[MACE-MPA-0 (machine-learned potential)] monoclinic hafnium tantalum chromium carbide (HfTa2CrC4) in C2/m: V/N = 10.9 A^3/atom
[GGA-PBEsol] CuMoSe4 in P1, P1 order with 50% unlike pairs: V/N = 19.3 A^3/atom
[HSEsol] cubic Ba-Pd-Zn compound BaPdZn3 in Pm-3m, under an applied pressure of 2 GPa: V/N = 22.3 A^3/atom
[rev-vdW-DF2] orthorhombic gold gallium selenide (AuGaSe2) in Ibam: V/N = 23.0 A^3/atom
[r²SCAN+D3(BJ)] monoclinic tantalum niobium sulfide (TaNbS4) in Cm: V/N = 19.4 A^3/atom
[EAM (force field)] tetragonal Ti-Au compound TiAu4 in I4/m, uniaxially strained by +3% along [110]: V/N = 17.5 A^3/atom
[r²SCAN] rhombohedral barium scandium bismuth oxide (Ba2ScBiO6) in R-3: V/N = 14.8 A^3/atom
[GGA-PBEsol] rhombohedral barium molybdenum tungsten oxide (Ba6MoWO12) in R-3, (10-10)-plane biaxial strain: +1%: V/N = 18.2 A^3/atom